Task: estimate the DFT (r2SCAN) result for the hexagonal Mn₃Mo₂Si(11-20) surface (P6₃/mmc, No. 194).
Answer: E_surf 2.16 J/m^2